Calculated properties

crystal & symmetry & system & method & remark & isotropic hyperfine coupling constant of ¹⁷⁷Hf [MHz] & ¹⁷⁷Hf anisotropic hyperfine parameter b (A∥ = a + 2b) [MHz] \\
\hline
baddeleyite-type hafnium oxide & - & complex of a nitrogen-on-oxygen substitution and a copper interstitial defect, charge -1, spin 1/2, on the O site with 4 Hf at a mean 2.20 Å, about C1 symmetry, nucleus: Hf with 7 O at 2.09 to 2.24 Å and 1 Cu at 2.72 Å, 2.72 Å from the atom with the most spin & r2SCAN on HSE06 geometries & hardly checked against measurements for such a metal; this charge is never the stable one; the orbital term is left out, and may be large; the isotropic part lacks core polarization & -7.11 & 3.20 \\
HZO & Pc, monoclinic & complex of a silicon-on-hafnium substitution and interstitial oxygen, polar orthorhombic phase, Hf and Zr in alternate (001) planes, charge +1, spin 1/2, about C1 symmetry, nucleus: Hf with 7 O at 2.02 to 2.28 Å, 3.1 Å from the atom with the most spin & HSE06 & this charge is never the stable one; the isotropic part lacks core polarization & 13.3 & 4.53 \\
hafnon (hafnium silicate) & - & complex of a titanium-on-hafnium substitution and a hafnium-site vacancy, charge -1, spin 1/2, about C1 symmetry, nucleus: Hf with 8 O at 1.97 to 2.36 Å, 2.36 Å from the atom with the most spin & r2SCAN on HSE06 geometries & this charge is never the stable one; the isotropic part lacks core polarization & -12.8 & -0.47 \\